First-principles data

| Formula | Symmetry | System | Theory | Remark | Result |
|---|---|---|---|---|---|
| non-crystalline InGaZnO4 formed by cooling at 3 kelvin per picosecond | - | O atom (bonded to 3 In and 1 Zn at 1.97 to 2.45 Å), pristine structure from quench run 8 | r²SCAN | such values missed their lab check; a learned potential made the glass; the sign means little, as η is near 1 | ¹⁷O quadrupolar coupling constant C_Q 1.81 MHz; quadrupole asymmetry parameter η 0.92 |
| amorphous In-Ga-Zn-O (In:Ga:Zn = 1:1:2) | - | O atom (bonded to 2 Ga and 2 Zn; 3.34 Å from the defect) at interstitial H (charge -1; as H on metal; nearest metals Zn at 1.7 Å, In at 1.9 Å, Zn at 2.3 Å, Zn at 2.9 Å and Ga at 3.1 Å) | r²SCAN | such values missed their lab check; a learned potential made the glass; usually not the lowest form at this charge; includes a lasting rearrangement of the glass | ¹⁷O quadrupolar coupling constant C_Q 2.58 MHz; quadrupole asymmetry parameter η 0.21 |
| reaction HNiPr2(g) → CH3CHNHCH(CH3)2(g) + CH3(g) | - | parent molecule: diisopropylamine | PBE0-D3(BJ)//ωB97X-D3(BJ) | not checked against measurements | bond strength (BDE, 0 K) 3.25 eV |
| gas-phase dissociation FeCpCl(CO)2⁻ → FeCpCl(CO)⁻ + CO | - | - | ωB97M-V//ωB97X-D3(BJ) | not checked against measurements; a ground state's spin is unsure | ΔE of dissociation at 0 K 0.46 eV |
| reaction Ru(Me-amd)2(CO)2* + H* → Ru(Me-amd)(CO)2* + HMe-amd* on Ru(0001) precovered with 5.0 H per nm² | - | 1.59 nm² cell, HMe-amd: N,N'-dimethylacetamidine, Me-amd: N,N'-dimethylacetamidinate | harmonic transition-state theory on r2SCAN+rVV10//rev-vdW-DF2 | the same calculation in rev-vdW-DF2 missed its lab check on clean surfaces' barriers; the saddle has no imaginary mode on a rigid slab; the search may have missed a lower arrangement of the layer; the barrier may be too low, as DFT didn't follow the whole path; DFT didn't follow the whole path; may be too fast, as any rise to the separated fragments isn't counted | log10 of the site-normalized forward rate constant in s⁻¹ at unit coverages, 200 °C 4.8; log10 of the site-normalized forward rate constant in s⁻¹ at unit coverages, 300 °C 6.3; log10 of the site-normalized forward rate constant in s⁻¹ at unit coverages, 400 °C 7.4 |
| a-Al2SiO5 | - | one H2 molecule, at one cell's limiting aperture, a ring window of 2 Al, 3 Si and 5 O atoms, centered 1.64 Å from the closest atom of the undeformed glass, nearest contact H–O 2.00 Å | rev-vdW-DF2 on r2SCAN+rVV10 geometries | not checked against measurements; a learned potential made the glass | E_a for permeation (highest transition state on the easiest route through the glass vs. the free gas) 1.33 eV; energy barrier for diffusion along the easiest path through the glass (highest point minus lowest-energy site) 1.25 eV |
| SrTiO3 (perovskite, 8 f.u. cell, 4 Ca in place of Sr) | - | one quasi-random cell, (110) film at -2% biaxial strain, space group Pm | HSE06 on r2SCAN+rVV10 geometries | not checked against measurements; for one orientation of the dopants | calculated bandgap energy 3.71 eV |
| P42/nmc-phase ZrO2 with 6.25% La cation substitution, charge-compensated by vacancies on 1.56% of O sites, plus uncompensated vacancies on another 1.56% of O sites | - | zero stress, one Zr30La2O62 special quasirandom structure (SQS) | LDA | not checked against measurements | calculated bandgap energy (counting any defect levels) 1.07 eV |
| hydroxylated α-Al2O3(0001) termination with 15.3 μ-OH/nm² | - | Hf atom (in H2HfO2; bonded to 2 O, and to 3 O of the surface) of the adsorbed product of the step O-H* + O-Hf(OH)3* → (O)2Hf(OH)2* + H2O (earlier: HfCl4 binds at O-H and loses Cl as HCl, then H2O replaces the grafted group's Cl with OH, releasing HCl (three times)), areal coverage of 0.73 per square nanometer | r2SCAN ΔSCF on r2SCAN+rVV10 geometries | its lab check passed, but had no case like this; its calibration, in a metal, may not carry over; the product may have lower forms; less sure for a transition metal in a compound | Hf 4f7/2 binding energy (referenced to the vacuum level of the adsorbate-free surface, calibrated to one measured line) 20.16 eV |
| cubic zinc-blende AlN with 37.5% of the cations substituted by Sc | - | zero stress, one Al30Sc18N48 special quasirandom structure (SQS) | GGA-PBEsol | not checked against measurements | relative energy with respect to the wurtzite phase 104.7 meV per formula unit |
| Pd on Se's site in free-standing monolayer PdSe2 (pentagonal) | - | - | r2SCAN+rVV10+SOC | such values missed their lab check | (0/-) level relative to the valence band maximum 1.61 eV; (0/-) level's depth below the conduction band minimum -0.01 eV; CTL (0/-1) w.r.t. vacuum -3.99 eV |
| AlSb | - | Sn_{Al}, atoms exchanged with reservoirs of the pure elements | rev-vdW-DF2 with HSE06 band edges | not checked against measurements | defect formation energy E^f for a mid-gap Fermi level 0.91 eV; thermodynamically stable charge state at E_F = E_VBM + E_g/2 1 e |
| hydrogenated amorphous silicon carbonitride (a-SiCN:H, 39 at.% H, Si36N22C28H54 cell) | - | reaction Si-C + NH3 → Si-NH2 + H-C of one molecule with one Si-C bond, attack at Si bearing 1 H, 1 N and 2 C, on one 1.89 Å bond picked for its low-lying product, the leaving C linked to 1 H and 3 Si at 90°, 110° and 146° to the bond | PBE0-D3(BJ) on r2SCAN+rVV10 geometries | barely checked against measurements; the glass is a bond-switching model; probably about 0.2 eV too low, to judge by coupled cluster on molecules | reaction barrier measured from the free molecule and the empty glass 1.48 eV; ΔE‡ relative to the molecule's lowest minimum beside the bond 1.93 eV |
| amorphous In-Ga-Zn-O (In:Ga:Zn = 2:1:1) | - | O atom (bonded to 2 In and 1 Ga at 1.82 to 2.17 Å), pristine structure from quench run 7 | r2SCAN with semicore states | such values missed their lab check; a learned potential made the glass | ¹⁷O quadrupolar coupling constant C_Q 4.86 MHz |
| ZnSe | - | W_{i} | DD-RSH-CAM | a lower state may be missing; a further charge may be stable; this method missed its lab check | maximum stable charge state 3 e; lower end of the stable charge-state range 0.00 e |
| surface-bound Al(CH3CH(CH2)CH3)Cl2 on NiAl (110), Al/Ni-terminated | - | - | optB88-vdW//rev-vdW-DF2 | the same calculation in rev-vdW-DF2 missed its lab check | chemisorption or physisorption energy (negative if bound) -1.86 eV; formation energy referenced to solid Al and gas-phase CH4, HCl and H2 -1.73 eV |
| initially bare Si(100), with buckled dimers (p(2×2)), then modified (added HF: 3.4 per nm²) | - | recoil ejection of SiF from the surface, kick along the outward normal to the group SiF as a whole, which has 3 Si-Si bonds to the surface and whose Si lies 1.51 Å below the highest atom, 1.18 nm² cell at 0 K, one trajectory after a recoil of 8.667 eV | r2SCAN molecular dynamics | - | upward displacement of the SiF after 100.3 fs 3.51 Å; upward displacement of the SiF after 127.3 fs 4.02 Å; upward displacement of the SiF after 158.8 fs 4.52 Å |
| Pca2₁ HfO2 with 3.12% Sr on cation sites, compensated by vacancies on 1.56% of O sites | - | (001) epitaxial film, biaxial strain of 0%, alloy modelled by one Hf31SrO63 SQS, spatially uniform switching by oxygen transit through the metal planes, via Pbcm | GGA-PBEsol | not checked against measurements | polarization switching barrier 163.6 meV per formula unit; total energy change on polarization reversal with the dopant configuration frozen -0.1 meV per formula unit; P_sp (half the switching charge along c) 65.7 μC/cm² |
| LaAu | #63 | r2SCAN-optimized geometry with lattice parameters a < c < b | HSE06 + Boltzmann transport with a constant mean free path | the same calculation in r2SCAN missed its lab check; the mean Hall coefficient's sign depends on the scattering that is assumed | single-band carrier concentration at 295 K from the absolute value of the mean R_H 18.2 ×10²² cm⁻³; carrier Hall mobility normalised to a mean free path of 1 nm at 295 K 0.193 cm²/Vs |
| bare TiN(100) surface | - | N atom (bonded to O, and to Ti of the surface) of intact adsorbed NO, areal coverage of 0.86 per square nanometer | r2SCAN on r2SCAN+rVV10 geometries | - | Bader charge on N in the ground state -0.42 e; N Bader charge (core-hole state, incl. hole charge) -0.59 e; ΔN_Bader of the adsorbate (core-hole state minus ground state, overestimates charge transfer) 0.96 |
| OH-terminated α-cristobalite SiO2(101) bearing 4.9 single Si–OH groups per square nanometer | - | surface O atom (bonded to Si, and to Hf of the adsorbate; level with the adsorbate-free surface's top heavy atom; one of 2 alike) beside the adsorbed product of the step O-H* + O-HfCl3* → (O)2HfCl2* + HCl (earlier: HfCl4 binds at O-H and loses Cl as HCl), areal coverage of 0.61 per square nanometer | HSE06 ΔSCF on r2SCAN+rVV10 geometries | its lab check passed, but had no case like this; the product may have lower forms | O 1s binding energy (referenced to the vacuum level of the adsorbate-free surface, calibrated to one measured line) 537.53 eV; O 1s chemical shift referenced to the substrate's own O 1s line -0.42 eV |
| monoclinic HfO2 | #14 | Fe_{i}, charge +3, spin 3/2, about Ci symmetry, nucleus: Hf with 7 O at 2.04 to 2.29 Å, 3.8 Å from the atom with the most spin, mean of 2 alike | HSE | hardly checked against measurements for such a metal; the isotropic part lacks core polarization | A_iso(¹⁷⁷Hf) 1.18 MHz; dipolar ¹⁷⁷Hf hyperfine coupling constant T (A∥ = a_iso + 2T) 0.14 MHz |
| gas-phase protolysis Ru(EtCp)(dmpd) + HCl → Ru(dmpd)Cl + EtCpH | - | EtCpH: 1-ethylcyclopentadiene, dmpd: 2,4-dimethylpentadienyl | transition-state theory with Eckart tunneling on ωB97M-V//ωB97X-D3(BJ) | this method missed its lab check on rates | log10(k_∞/cm³ molecule⁻¹ s⁻¹) at 100 °C -30.4; log10(k_∞/cm³ molecule⁻¹ s⁻¹) at 200 °C -26.9; log10(k_∞/cm³ molecule⁻¹ s⁻¹) at 300 °C -24.6; log10(k_∞/cm³ molecule⁻¹ s⁻¹) at 400 °C -22.9 |
| Pca2₁ HfO2 with 18.8% Sc on cation sites, compensated by vacancies on 4.69% of O sites | - | 0 GPa, one Hf26Sc6O61 quasirandom supercell, lowest of the unconstrained ferroelectric switching paths found, 32 formula units | GGA-PBEsol | not checked against measurements; the polar phase is strongly distorted; a more distorted form of the stress-free polar phase is lower | polarization switching barrier 46.3 meV per formula unit |